DFT results

Task: estimate the ωB97X-D3(BJ) result for the transition state of the gas-phase abstraction ScCp2Cl + SiCl3 → ScCp2 + SiCl4 (doublet path).
Answer: excess of spin-up over spin-down electrons on the first reactant's atoms 0.44